Calculated properties

tetragonal Ag1 Cd1 Pt1 Zn1 [P4mm] | HSE (remark: doubtful: it relaxed to a cell whose proportions differ from the given one's by over 8%; without LO-TO splitting) | ω$_{max}$(Γ): 176 cm-1